Simulation summary

EuB12H12 (space group P31c, #159) / r2SCAN / local magnetic moment on Eu: 6.79 μ_B
Pd5Cu (space group Cmmm) / r2SCAN / d(log moment)/d(log volume): 11.5 / bulk modulus: 179 GPa
AgMg(SeO3)2 (space group C2/m, #12) / r2SCAN / theoretical band-gap energy: 0.8 eV
LaRuPF (space group P4/nmm, #129) / r2SCAN / absorption cross section per particle volume (C_abs/V) for a small sphere immersed in water, 400 to 700 nm: 16 μm²/μm³ / absorption cross section per particle volume (C_abs/V) for a small sphere immersed in water, 700 to 1350 nm: 3.8 μm²/μm³